Computed values

Calculations on tetragonal WRb2ClI4Br (space group I4mm, tetragonal) with optB88-vdW (remark: doubtful: it includes the strain energy of another functional's geometry) yield an energy of mixing from Rb2WClBr5 and Rb2WClI5 in the I4mm structure of -1.798 meV/atom.